DFT results

We ran RPBE//rev-vdW-DF2 on C2H4 adsorbed on Si-terminated NiSi2(111) (remark: the same calculation in rev-vdW-DF2 missed its lab check on binding energies) and found that its Gibbs adsorption energy within the harmonic approximation at 200 °C and 10 Pa is 0.68 eV, its Gibbs adsorption energy within the harmonic approximation at 300 °C and 10 Pa is 0.94 eV and its Gibbs adsorption energy within the harmonic approximation at 400 °C and 10 Pa is 1.19 eV.
When HCl(ads) on Ti5Si3(0001) with Si/Ti termination is calculated with rev-vdW-DF2 (remark: this method missed its lab check on binding energies; the program warned about an electronic state), the Gibbs adsorption energy within the harmonic approximation at 200 °C and 10 Pa is 0.53 eV, the Gibbs adsorption energy within the harmonic approximation at 300 °C and 10 Pa is 0.72 eV and the Gibbs adsorption energy within the harmonic approximation at 400 °C and 10 Pa is 0.92 eV.
We ran rev-vdW-DF2 on CH3NCH2(ads) on CoSi(100) with Co/Si termination (remark: this method missed its lab check on binding energies) and found that its Gibbs adsorption energy within the harmonic approximation at 200 °C and 10 Pa is -0.48 eV, its Gibbs adsorption energy within the harmonic approximation at 300 °C and 10 Pa is -0.20 eV and its Gibbs adsorption energy within the harmonic approximation at 400 °C and 10 Pa is 0.07 eV.
When surface-bound Cl atom on Al-terminated RuAl(100) is calculated with optB88-vdW//rev-vdW-DF2 (remark: the same calculation in rev-vdW-DF2 missed its lab check on binding energies), the Gibbs adsorption energy within the harmonic approximation at 200 °C and 10 Pa is -3.29 eV, the Gibbs adsorption energy within the harmonic approximation at 300 °C and 10 Pa is -3.09 eV and the Gibbs adsorption energy within the harmonic approximation at 400 °C and 10 Pa is -2.90 eV.
When SiH2I2 on the Si-terminated (021) facet of TiSi2 in the C49 structure (axis convention a < c < b) is calculated with r²SCAN+rVV10//rev-vdW-DF2 (remark: the same calculation in rev-vdW-DF2 missed its lab check on binding energies), the Gibbs adsorption energy within the harmonic approximation at 200 °C and 10 Pa is 0.80 eV, the Gibbs adsorption energy within the harmonic approximation at 300 °C and 10 Pa is 1.06 eV and the Gibbs adsorption energy within the harmonic approximation at 400 °C and 10 Pa is 1.31 eV.
We ran RPBE//rev-vdW-DF2 on Hacac adsorbed on Ru(10-15) (Hacac: acetylacetone (enol)) (remark: the same calculation in rev-vdW-DF2 missed its lab check on binding energies) and found that its Gibbs adsorption energy within the harmonic approximation at 200 °C and 10 Pa is 0.62 eV, its Gibbs adsorption energy within the harmonic approximation at 300 °C and 10 Pa is 0.92 eV and its Gibbs adsorption energy within the harmonic approximation at 400 °C and 10 Pa is 1.20 eV.
We ran optB88-vdW//rev-vdW-DF2 on ring fragment cyclo[CH(SiH3)CHCHCHCH] adsorbed on the Si-terminated TaSi2(10-12) facet (remark: the same calculation in rev-vdW-DF2 missed its lab check on binding energies; an adsorbed state has a lower form, perhaps behind a barrier; some starts fell apart, so it may be short-lived) and found that its Gibbs adsorption energy within the harmonic approximation at 200 °C and 10 Pa is 0.32 eV, its Gibbs adsorption energy within the harmonic approximation at 300 °C and 10 Pa is 0.61 eV and its Gibbs adsorption energy within the harmonic approximation at 400 °C and 10 Pa is 0.90 eV.
When CH2NH/W(110) is calculated with RPBE//rev-vdW-DF2 (remark: the same calculation in rev-vdW-DF2 missed its lab check on binding energies), the Gibbs adsorption energy within the harmonic approximation at 200 °C and 10 Pa is -0.65 eV, the Gibbs adsorption energy within the harmonic approximation at 300 °C and 10 Pa is -0.38 eV and the Gibbs adsorption energy within the harmonic approximation at 400 °C and 10 Pa is -0.12 eV.
When Rh(cod)Cp adsorbed on Rh(211) (cod: 1,5-cyclooctadiene) is calculated with optB88-vdW//rev-vdW-DF2 (remark: the same calculation in rev-vdW-DF2 missed its lab check on binding energies), the Gibbs adsorption energy within the harmonic approximation at 200 °C and 10 Pa is -1.71 eV, the Gibbs adsorption energy within the harmonic approximation at 300 °C and 10 Pa is -1.40 eV and the Gibbs adsorption energy within the harmonic approximation at 400 °C and 10 Pa is -1.10 eV.
When AlH3(ads) on IrAl(110) with Al/Ir termination is calculated with optB88-vdW//rev-vdW-DF2 (remark: the same calculation in rev-vdW-DF2 missed its lab check on binding energies; a bond is so stretched that an adsorbate may be little more than its pieces), the Gibbs adsorption energy within the harmonic approximation at 200 °C and 10 Pa is -2.30 eV, the Gibbs adsorption energy within the harmonic approximation at 300 °C and 10 Pa is -2.06 eV and the Gibbs adsorption energy within the harmonic approximation at 400 °C and 10 Pa is -1.83 eV.
When MoO2I2 adspecies on the Si termination of tetragonal MoSi2(112) is calculated with rev-vdW-DF2 (remark: this method missed its lab check on binding energies; the surface itself rearranges; some starts fell apart, so it may be short-lived), the Gibbs adsorption energy within the harmonic approximation at 200 °C and 10 Pa is -1.81 eV, the Gibbs adsorption energy within the harmonic approximation at 300 °C and 10 Pa is -1.51 eV and the Gibbs adsorption energy within the harmonic approximation at 400 °C and 10 Pa is -1.22 eV.
We ran rev-vdW-DF2 on CH3CH2I adsorbed on Cu(111) (remark: this method missed its lab check on binding energies) and found that its Gibbs adsorption energy within the harmonic approximation at 200 °C and 10 Pa is 0.53 eV, its Gibbs adsorption energy within the harmonic approximation at 300 °C and 10 Pa is 0.76 eV and its Gibbs adsorption energy within the harmonic approximation at 400 °C and 10 Pa is 1.00 eV.
When SiI3N(C(CH3)(NCH3))(CH3) on the Ni-terminated δ-Ni2Si(100) surface (b < a < c) is calculated with rev-vdW-DF2 (remark: this method missed its lab check on binding energies; a lower, chelated state may have been missed; some starts fell apart, so it may be short-lived), the Gibbs adsorption energy within the harmonic approximation at 200 °C and 10 Pa is -0.36 eV, the Gibbs adsorption energy within the harmonic approximation at 300 °C and 10 Pa is -0.03 eV and the Gibbs adsorption energy within the harmonic approximation at 400 °C and 10 Pa is 0.30 eV.
We ran optB88-vdW//rev-vdW-DF2 on CH4/Ir(111) (remark: the same calculation in rev-vdW-DF2 missed its lab check on binding energies) and found that its Gibbs adsorption energy within the harmonic approximation at 200 °C and 10 Pa is 0.63 eV, its Gibbs adsorption energy within the harmonic approximation at 300 °C and 10 Pa is 0.78 eV and its Gibbs adsorption energy within the harmonic approximation at 400 °C and 10 Pa is 0.93 eV.
When Pt(MeCp)(CH3)3 adsorbed on Si-terminated PtSi(011) (axes b < a < c) is calculated with optB88-vdW//rev-vdW-DF2 (remark: the same calculation in rev-vdW-DF2 missed its lab check on binding energies), the Gibbs adsorption energy within the harmonic approximation at 200 °C and 10 Pa is 0.32 eV, the Gibbs adsorption energy within the harmonic approximation at 300 °C and 10 Pa is 0.60 eV and the Gibbs adsorption energy within the harmonic approximation at 400 °C and 10 Pa is 0.89 eV.
When CH3CH(CH3)NCHCH3(ads) on NiSi(111) with Ni/Si termination is calculated with r²SCAN+rVV10//rev-vdW-DF2 (remark: the same calculation in rev-vdW-DF2 missed its lab check on binding energies), the Gibbs adsorption energy within the harmonic approximation at 200 °C and 10 Pa is -0.96 eV, the Gibbs adsorption energy within the harmonic approximation at 300 °C and 10 Pa is -0.66 eV and the Gibbs adsorption energy within the harmonic approximation at 400 °C and 10 Pa is -0.36 eV.